Computed values

At the DFT-r2SCAN level, MoSi2-type TaNi2 shows a shear modulus of 86 GPa and a Young's modulus of 231 GPa.

At the DFT-r2SCAN level, AlHf4N3 in P63/mmc shows a shear modulus of 135 GPa and a Young's modulus of 333 GPa.

According to DFT-r2SCAN, ordered In0.5Al0.5N in Pna21 has a shear modulus of 90 GPa and a Young's modulus of 230 GPa.

At the DFT-r2SCAN level, Li2ThPt2 in R-3m shows a shear modulus of 29 GPa and a Young's modulus of 79 GPa.